Simulation summary

formula & symmetry & theory & total magnetic moment per atom [μ_B/atom] \\
\hline
Ni$_{3}$EuGe$_{2}$ & P6/mmm & PBE+U & 1.23 \\
CdCl2-type CoCl2 & R-3m & revPBE+U & 1.00 \\